Calculated properties

Ru2WZn(110) [#123], 8.6 Å thick film by vdW-DF3-opt1 → work function φ 5.12 eV
WRu5 [P-62m], (10-10) surface, 4.1 Å film by hybrid DFT (HSE06) (remark: doubtful: it includes the strain energy of another functional's geometry) → surface energy σ 3.32 J m-2
Ba2Pd6BAs [C2/m], neutral Pd vacancy, 30-atom cell by DFT (PBEsol) → near-Fermi-level density of states (DOS, window half-width ≈ 0.4 eV) 0.491 states/eV per atom
Cd7HgS2Se6 [P3m1], neutral S vacancy (next to 4 Cd), 32-atom cell by hybrid DFT (HSE06) → calculated largest spacing between adjacent energy levels near the Fermi level 1.657 eV, calculated ε(lowest unoccupied) − ε(highest occupied) 1.657 eV
ζ′-Au5Sn, tantalum at the gold position (next to 10 Au and 2 Sn), on 1 of 20 sublattice sites by DFT (r2SCAN) → near-Fermi-level density of states (DOS, window half-width ≈ 0.4 eV) 0.334 states/eV per atom
BiIr2O6(11-20) [#162], 10.6 Å thick film by hybrid DFT (HSE06) (remark: not the ground state; doubtful) → calculated band-gap energy 0.44 eV
CGe6 [#12], antimony at the germanium position (site 5 of 6), on 1 of 24 sublattice sites by PET-OMAD-S (machine-learned potential) → substitutional energy 0.78 eV
C49 Ge2Hf by r2SCAN+SOC (remark: doubtful: it includes the strain energy of another functional's geometry) → formation energy -0.48 eV atom⁻¹
Se8TaTiZr2 [#12], bromine at the selenium position (site 1 of 4), on 1 of 16 sublattice sites by r2SCAN+D3(BJ) → substitutional energy -0.37 eV
Ba4In2O [P21/m], S substituting for O, 1 in 4 by DFT (PBEsol) → substitutional energy 2.12 eV
CuInS3Sr [#11] by SevenNet-0 (machine-learned potential) → minimum optical phonon frequency ω_min at the Γ point (imaginary modes negative) 48.04 cm^-1
Co6TaTi5(010) [#65], 6.3 Å thick film by DFT (PBEsol) → work function φ 4.22 eV
BaPt4Ge12 [Im-3], Al substituting for Ge, 8.33% Al by DFT (r2SCAN) → cell length a 8.752 Å, average bond length at the dopant site (4 nearest neighbors) 2.573 Å, ΔV/V (per-atom volumes) 1.180 %
NbNi2Sn2Y [#160], barium at the yttrium position, on 1 of 4 sublattice sites by DFT (r2SCAN) → cell length a 4.329 Å, c-axis lattice parameter 22.50 Å, average bond length at the dopant site (10 nearest neighbors) 3.141 Å, ΔV/V (per-atom volumes) 4.136 %
Mn3RuS6 [#148], neutral hydrogen in an interstitial position, simulation box of 30 atoms by DFT (PBEsol) (remark: not the ground state) → displacement d_max of the most displaced host atom 0.268 Å
ZrRuIrAl [F-43m] by DFT (PBEsol) → formation energy -0.87 eV atom⁻¹